DFT results

formula & symmetry & case & method & E_form [eV] \\
\hline
trigonal MoNbSe₃Te & P3m1 & neutral Mo-on-Se antisite defect (site 2 of 3), biaxial ε∥ = +0.8%, (0001) plane in the ordered lattice's basis, cell size 24 atoms, μi at pure-element values & rev-vdW-DF2 & 3.59 \\
tetragonal InCuGeSe₄ & I-4 & neutral Cu-on-In antisite defect, 35-atom supercell, elemental reference states & DFT-PBEsol & 1.63 \\